When gaseous AsH2(CF3) (name: (trifluoromethyl)arsine) is calculated with binary-encounter-Bethe (BEB) theory on Hartree-Fock orbitals with an ωB97M-V threshold (remark: not checked against measurements), the total electron-impact ionization cross section at 100 eV is 8.06 Å², the total electron-impact ionization cross section at 200 eV is 6.95 Å², the total electron-impact ionization cross section at 500 eV is 4.39 Å² and the total electron-impact ionization cross section at 1000 eV is 2.75 Å².